With HSE06-D3(BJ)//r2SCAN+rVV10, we obtain for the etch step (*Ge)GeHF2 + HCl(g) → *GeH + GeHClF2(g) (HCl breaking the last Ge-Ge back bond) on (111) surface of germanium with every outermost atom terminated by a single hydrogen atom (A_cell = 1.25 nm²) (remark: r2SCAN+rVV10 missed its lab check on barriers) an activation energy from the adsorbed state of 1.70 eV, a barrier height relative to the separated reactants of 1.41 eV and a reverse barrier from the adsorbed products of 1.54 eV.

Calculations on the reaction Sn-O + NH3 → Sn-NH2 + H-O of one molecule with one Sn-O bond in amorphous SnO2 (at one 2.07 Å bond picked as typical, with the attacked Sn bonded to 5 O, and the leaving O to 3 Sn at angles of 113° and 128° to the bond) with PBE0-D3(BJ) on r2SCAN+rVV10 geometries (remark: barely checked against measurements; a learned potential made the glass; other bonds change too; probably about 0.2 eV too low, to judge by coupled cluster on molecules; the search is unsure in glasses with a metal; includes the molecule's move from another atom, where it may react more easily; the attacked bond doesn't fully break) yield a reaction barrier measured from the molecule's most stable state beside the bond of 1.11 eV.